DFT results

orthorhombic MgSiN2 (Pna21, orthorhombic), nickel on the silicon site (Ni_Si), 1-in-8 replacement
functional: DD-RSH-CAM
calculated ε(lowest unoccupied) − ε(highest occupied): 1.933 eV
total spin moment per cell: 2 μ_B
largest atomic spin magnetic moment: 2.043 μ_B

In3Ga4PAs6 (Cm, monoclinic), germanium on the arsenic site (Ge_As) (site 5 of 6), doped with 16.7% germanium
functional: DFT-HSE06
calculated ε(lowest unoccupied) − ε(highest occupied): 0.000 eV

cubic Mg2Ge, indium on the magnesium site (In_Mg), 1-in-16 replacement
functional: DFT-r2SCAN
calculated ε(lowest unoccupied) − ε(highest occupied): 0.000 eV

In6P2As3Sb (P1), neutral P vacancy (site 2 of 2), 24-atom cell
functional: DFT-HSE06
calculated ε(lowest unoccupied) − ε(highest occupied): 0.000 eV